GGA-PBE gives ErMnIn3 in P4/mmm a unit-cell edge length a of 6.937 Å and a unit-cell edge length c of 7.012 Å.